First-principles data

According to PET-OMat-S (machine-learned potential), Mg3VO4 (P2/c) (-2.4% biaxial strain in the (100) plane) has a frequency of the lowest Γ-point optical mode (negative values denote imaginary frequencies) of 241.5 1/cm. According to DFT-HSE06, Rh1 V1 Zn1 (P4/nmm, #129) has a frequency of the lowest Γ-point optical mode (negative values denote imaginary frequencies) of 88.06 1/cm.